Formula & Symmetry & System & Theory & Remark & Result \\
\hline
the gas-phase dissociation AlH2(NCO)⁻ → AlH2 + NCO⁻ & - & - & ωB97M-V//ωB97X-D3(BJ) & not checked against measurements & dissociation energy at 0 K 2.47 eV \\
β-Si$_{3}$N$_{4}$ (0001) surface with NH$_{2}$ and NH densities of 6.0 and 6.0 nm⁻², respectively & - & reaction N-SiH(NMe2)2* + N2H4 → N-SiH(NMe2)(NHNH2)* + HNMe2 (co-reactant's ligand exchange; following N-H* + SiH(NMe2)3 → N-SiH(NMe2)2* + HNMe2; the grafted Si is bonded to one NH of the surface), lateral cell area of 1.50 nm² & ωB97M-V//r2SCAN+rVV10 & not checked against measurements & adsorption energy prior to reaction, negative for binding -0.50 eV; reaction energy from separated reactants to separated products 0.18 eV; energy of reaction from isolated reactants to isolated products, at the best site identified -0.01 eV; reaction energy excluding product desorption (separated reactants to adsorbed products) -0.23 eV; ΔE$_{des}$ of the gaseous product 0.41 eV \\
amorphous oxide of In and Zn in the atomic ratio 1:3 & - & In atom (neighbours O at 2.07, 2.14, 2.15, 2.18 and 2.28 Å; H at 2.30 Å; nearest metal Zn at 2.97 Å; 2.3 Å from the defect) at an O vacancy holding two H (charge +1; as two H on metals; the missing O was bonded to 1 In and 3 Zn; nearest metals Zn at 1.9 Å, Zn at 2.1 Å, Zn at 2.2 Å, In at 2.4 Å and Zn at 3.0 Å) & HSE06 on r2SCAN geometries & a learned potential made the glass; the structure isn't a minimum in HSE06; this form is never the stable one in HSE06 & s-orbital spin population in the atom's PAW sphere -0.001 electrons; l = 1 projected spin population in the atom's PAW augmentation sphere 0.000 electrons; d-projected spin population within the atomic PAW sphere 0.003 electrons \\
Mg/Hf co-substituted wurtzite AlN with cation-site fractions of 16.7% Mg and 16.7% Hf & - & single-domain, fully relaxed Al$_{32}$Mg$_{8}$Hf$_{8}$N$_{48}$ supercell, one special quasi-random structure & PBEsol & not checked against measurements & piezoelectric tensor component e$_{33}$ 2.45 C m⁻²; piezoelectric tensor component e$_{31}$ -0.70 C m⁻²; piezoelectric tensor component e$_{15}$ -0.30 C m⁻²; substrate-clamped piezoelectric coefficient (e$_{31}$,f) -2.10 C m⁻² \\
V_O + F near the interface of a-HfO$_{2}$ on a-InGaZn$_{4}$O$_{7}$ & - & depth in a-InGaZn$_{4}$O$_{7}$ = 0.6 Å, relative to interface 1 & HSE06 & one site in one model; a nearby site is lower; a lower state of another sort isn't counted; includes a wider rearrangement of the stack; a lower structure may be missing; not checked against measurements & binding energy (positive if bound) relative to interstitial F 6.1 Å into the amorphous InGaZn$_{4}$O$_{7}$, Fermi level at the VBM of amorphous InGaZn$_{4}$O$_{7}$ 1.75 eV; binding energy (positive if bound) relative to interstitial F 6.1 Å into the amorphous InGaZn$_{4}$O$_{7}$, Fermi level at mid-gap of amorphous InGaZn$_{4}$O$_{7}$ 1.75 eV; binding energy relative to interstitial F 6.1 Å into amorphous InGaZn$_{4}$O$_{7}$, bound positive, Fermi level at the amorphous InGaZn$_{4}$O$_{7}$ conduction band edge 1.75 eV \\
SiI$_{2}$N(CH$_{3}$)$_{2}$(a) → N(CH$_{3}$)$_{2}$(a) + SiI$_{2}$(a) on the Si-terminated (111) surface of TiSi$_{2}$ with the C54 structure & - & - & rev-vdW-DF2 & not checked against measurements & ΔE$_{rxn}$ (species adsorbed separately) 0.20 eV \\
C in place of one Si atom in the top plane of the Co/Si-terminated CoSi2(110) surface & - & C relaxes off the site & r2SCAN+rVV10 on rescaled rev-vdW-DF2 geometries & the same calculation in rev-vdW-DF2 missed its lab check on pure metals & substitutional incorporation energy (C supplied by gaseous CH$_{4}$ minus 2 H$_{2}$, displaced Si going to crystalline Si) 3.66 eV; seg. energy (ref. like site at depth 3.8 Å, negative favors this site) -0.44 eV \\
gaseous SnEt3Cl⁻ & - & doublet, anion of: chlorotriethyltin & ωB97X-D3(BJ) & - & maximum bond angle θ(C-Sn-Cl) 164 degrees \\
Al/Rh-terminated RhAl(110) with adsorbed Rh(CH$_{2}$CHCH$_{2}$)$_{2}$(CH$_{2}$CHCH) & - & - & optB88-vdW//rev-vdW-DF2 & the same calculation in rev-vdW-DF2 missed its lab check & E$_{f}$ [reference phases: Rh(s), CH$_{4}$(g), H$_{2}$(g)] 8.54 eV \\
the reaction NH3* + F* → NH2* + HF* on Mo(110) precovered with 10.7 F per nm² & - & 1.12 nm² cell & harmonic transition-state theory on optB88-vdW//rev-vdW-DF2 & the same calculation in rev-vdW-DF2 missed its lab check on clean surfaces' barriers; the layer rearranges into a higher form than its reference, and a lower one may exist; the layer has a lower arrangement that the search missed & log10 of the forward rate coefficient in s⁻¹ per surface site at 200 °C, for unit coverages of the reactants 1.3; log10 of the forward rate coefficient in s⁻¹ per surface site at 300 °C, for unit coverages of the reactants 3.3; log10 of the forward rate coefficient in s⁻¹ per surface site at 400 °C, for unit coverages of the reactants 4.6 \\
HfAl & Cmcm & Al vacancy & RPBE & the same calculation in r2SCAN missed its lab check on diffusion in compounds & effective defect formation energy in the stoichiometric compound at 300 °C 2.00 eV \\
amorphous SiO$_{2}$ with 4.1 OH/nm² & - & reaction O-H* + Mo(cht)(CO)3 → O-Mo(CO)3(cht·H)* (Mo(cht)(CO)3 = tricarbonyl(cycloheptatriene)molybdenum) at a full inhibitor layer of trimethoxy(propyl)silane (bound by Si(nPr)(OMe)3 + H* → SiC5H13O2* + CH4O; 2.8 per nm²), less one molecule per cell,, slab cell with a surface area of 1.45 nm² & r2SCAN+rVV10 & not checked against measurements; one patch of a glass that a learned potential made; the slab has a lower form & final-state energy with products adsorbed, relative to reactants at infinite separation -0.42 eV \\
2H-tungsten disulphide & - & nickel in an interstitial position & HSE06 & a lower state may be missing; this method missed its lab check on levels & 0–0 transition energy for electron capture starting from charge state +1 1.18 eV; relaxation energy E$_{rel}$ (electron capture, initial charge +1) 0.16 eV; mean phonon energy E$_{ph}$ for capture of an electron by the +1 charge state 38 meV; lower bound on the Huang–Rhys factor S for electron capture in charge state +1 4.2; classical NMP barrier (e⁻ capture, initial charge state +1) 1.63 eV; E$_{em}$ (radiative e⁻ capture, initial charge +1) 1.02 eV \\
Pca2_1 ZrO$_{2}$:(Y,Si) with 6.25% Y and 3.12% Si on the cation sublattice and 1.56% charge-compensating V_O on the O sublattice & - & fully relaxed Zr$_{29}$Y$_{2}$SiO$_{63}$ supercell, one special quasi-random structure & r2SCAN+rVV10 & - & average effective coordination number of O 3.2; average bond length l$_{av}$ of O 2.112 Å \\
Y,Nb-codoped polar orthorhombic ZrO$_{2}$ (Pca2₁) with 6.25% Y and 6.25% Nb on the cation sites & - & fully relaxed Zr$_{28}$Y$_{2}$Nb$_{2}$O$_{64}$ supercell, one special quasi-random structure & r2SCAN+rVV10 & - & average effective coordination number of O 3.3; average bond length l$_{av}$ of O 2.141 Å \\
free pair of neutral lithium and cobalt atoms & - & lowest state found, head-on (180° c.m. scattering), c.m. energies & scalar-relativistic CCSD(T) & not checked against measurements & distance of closest approach r$_{0}$ at E = 1000 eV 0.2599 Å; distance of closest approach r$_{0}$ at E = 3000 eV 0.1512 Å \\
gas-phase formation of Zr(CH$_{3}$O)F$_{3}$ and HF from ZrF$_{4}$ and CH$_{3}$OH by protonolysis & - & - & transition-state theory with Eckart tunneling on ωB97M-V//ωB97X-D3(BJ) & this method missed its lab check on rates; overstated, as the saddle lies below the reactants & log10 of the fraction of collisions leading to reaction at 100 °C (high-pressure limit) -4.4; log10 of the fraction of collisions leading to reaction at 200 °C (high-pressure limit) -4.2; log10 of the fraction of collisions leading to reaction at 300 °C (high-pressure limit) -4.3; log10 of the fraction of collisions leading to reaction at 400 °C (high-pressure limit) -4.3 \\
gas-phase ion-pair formation e⁻ + CuCp(NCMe) → CuCp⁻ + MeCN⁺ + e⁻ & - & NCMe: acetonitrile & r2SCAN-D4//ωB97X-D3(BJ) & not checked against measurements; a structure keeps a stray imaginary mode & thermochemical onset at 0 K 12.53 eV \\
H2S adsorbed on amorphous Si2N2O with 1.7 NH2, 3.4 OH and 3.4 NH per nm² & - & coverage 0.85 per nm², intact & HSE06-D3//r2SCAN+rVV10 & not checked against measurements; one small patch, and a learned potential made the glass; the surface is metastable, as it has a lower form & adsorption energy E$_{ads}$ (negative = exothermic) -0.46 eV \\
gas-phase reaction e + PtO(OH) → Pt(OH) + O⁺ + 2e & - & - & B2GP-PLYP-D3(BJ)//ωB97X-D3(BJ) & not checked against measurements; spin-contaminated & thermochemical onset at 0 K 17.91 eV \\
amorphous InGaZnO_x (In/Ga/Zn molar ratio 2/1/1) & - & Zn atom (neighbours O at 1.92, 1.96, 1.99 and 2.20 Å; H at 1.69 Å; nearest metal Zn at 2.73 Å; 1.69 Å from the defect) at interstitial H (charge -1; as H on metal; nearest metals Zn at 1.7 Å, In at 1.9 Å, In at 2.6 Å, Zn at 2.7 Å and In at 3.0 Å) & LAK on r2SCAN geometries & such values missed their lab check; a learned potential made the glass; usually not the lowest form at this charge & zinc-67 quadrupolar coupling C_Q 17.5 MHz; EFG tensor asymmetry 0.20 \\
N on O's site in amorphous InGaZnO4 (cooled at 270 K/ps) & - & at an O site originally bonded to Ga at 1.82 Å, In at 2.14 Å, In at 2.32 Å & r2SCAN & a learned potential made the glass; not checked against measurements, and a related check on crystals missed; one site in one model & ε(+/-) − E$_{v}$ 0.91 eV \\
clean Ru(0001) & - & reaction HfCl4 → HfCl3* + Cl* at a full inhibitor layer of N,N-dimethylaniline (bound by PhNMe2 → C8H10N* + ½ H2; 1.9 per nm²), less one molecule per cell,, cell footprint 1.57 nm², gas pressure set to 10 Pa & transition-state theory on r2SCAN+rVV10 & not checked against measurements; from a constrained structure, not a true saddle; with estimated vibrations & Arrhenius activation energy of the reaction from the adsorbed state at 250 °C 0.11 eV; log₁₀ of the Arrhenius prefactor for the surface reaction starting from the adsorbed state, in s⁻¹, at 250 °C 13.1; log10(k/s⁻¹) from the adsorbed state at 250 °C 12.1; log10 of the backward rate constant (s⁻¹) at 250 °C 12.5; log10 of forward reaction events per site per second at 250 °C, disregarding the reverse reaction 4.1 \\
freestanding ZrO$_{2}$ membrane with (100) faces and 5 cation layers, derived from the polar oIII polymorph (Pca2_1) & - & uncapped clean surfaces, c-axis polar & r2SCAN+rVV10 & not checked against measurements; it may have no barrier to the lower form; only metastable & σ$_{surf}$ along the 5.06 Å cell vector (tension-positive convention) 0.74 N/m; surface stress f$_{⊥}$ (perpendicular to the 5.06 Å cell edge, positive for tension) 0.88 N/m; absolute shear surface stress along the 5.06 Å lattice vector 0.03 N/m \\
an adlayer of atomic Cl on Ni-terminated δ-Ni2Si(100) (axes b < a < c) & - & 1.05 nm² cell & r2SCAN+rVV10//rev-vdW-DF2 & not checked against measurements & E$_{form}$ per adsorbate (mean, 1.0 nm⁻², Cl$_{2}$(g) reference) -2.38 eV; E$_{form}$ per adsorbate (mean, 1.9 nm⁻², Cl$_{2}$(g) reference) -2.35 eV; E$_{form}$ per adsorbate (mean, 3.8 nm⁻², Cl$_{2}$(g) reference) -2.21 eV; E$_{form}$ per adsorbate (mean, 5.7 nm⁻², Cl$_{2}$(g) reference) -2.16 eV; E$_{form}$ per adsorbate (mean, 7.6 nm⁻², Cl$_{2}$(g) reference) -2.15 eV; E$_{form}$ per adsorbate (mean, 8.6 nm⁻², Cl$_{2}$(g) reference) -1.98 eV \\
c-C(CH$_{3}$)(NCH$_{3}$)N(CH$_{3}$)Si/Ir(111) & - & - & r2SCAN+rVV10//rev-vdW-DF2 & the same calculation in rev-vdW-DF2 missed its lab check & E$_{form}$ using CH$_{4}$, NH$_{3}$, SiH$_{4}$ and H$_{2}$ gases as references 1.73 eV \\
clean monoclinic HfO$_{2}$(001) surface & - & etch step F2(g) → F (on 1 Hf and 1 O) + F (on 2 Hf) (F2 breaking its F-F bond), A = 1.06 nm² per surface cell & rev-vdW-DF2//r2SCAN+rVV10 & not checked against measurements; the surface is metastable, as it has a lower form & ΔE from the separated reactants to the product -3.66 eV \\
Si$_{3}$Ge (P-4m2) containing 1.5×10²¹ Bi atoms/cm³ in place of 4.17% of the Si atoms & - & ordered alloy, periodic array of neutral dopants, site beside 2 Si and 2 Ge, at the undoped r2SCAN lattice, site symmetry mm2, no spin-orbit coupling & HSE06 on r2SCAN geometries & not checked against measurements; another form is close in energy, and other methods may prefer it; the sampled k-points may miss some valleys & Fermi energy measured from the bottom of the conduction band in the dopant-free host with as many added electrons and a uniform neutralizing background 0.549 eV \\
hydroxylated wurtzite ZnO(0001) with 5.6 bridging OH per nm², after replacing 0.9 OH per nm² by Br & - & A = 1.08 nm² per surface cell & HSE06//r2SCAN+rVV10 & a rebuilt layer, which a real surface needn't reach; the polar slab has an unscreened field & highest occupied state of the slab's upper half relative to the vacuum level -5.85 eV; LUMO energy of the top half of the slab with respect to the vacuum level -2.95 eV \\
PtAl2 & Fm-3m & Pt on Al's site & PBEsol + dilute-defect thermodynamics with r2SCAN vibrations & not checked against measurements & log10 c$_{eq}$ (per lattice site) at 400 °C, stoichiometric composition -19.2; log10 c$_{eq}$ (per lattice site) at 400 °C, Al-rich by 0.2 at.% -22.5; log10 c$_{eq}$ (per lattice site) at 400 °C, Pt-rich by 0.2 at.% -17.5 \\
silicon (100)-(2×1) with a single hydrogen on each dimer atom, after 6.8 H per nm² are replaced by fluorine & - & removal of one surface atom as SiF2(g), A = 1.18 nm² per surface cell & r2SCAN+rVV10 & not checked against measurements; an upper bound & removal energy at the easiest site found, with any ligands taken from the surface 4.92 eV \\
the reaction SiH2F2* → SiHF2* + H* on Si-terminated IrSi(011) (axes b < a < c) & - & - & r2SCAN+rVV10//rev-vdW-DF2 & not checked against measurements & ΔE$_{rxn}$ (species adsorbed separately) -2.01 eV \\